DFT results

carbon dangling bond back-bonded to three silicon atoms near the interface of SiO2 with the (11-20) face of 4H-SiC, 0.9 Å into the 4H-SiC from interface 1
functional: HISS
remark: one site in one model; the same calculation in HSE06 failed its lab check
thermodynamic transition level ε(0/-1) relative to the 4H-SiC valence band maximum: 2.33 eV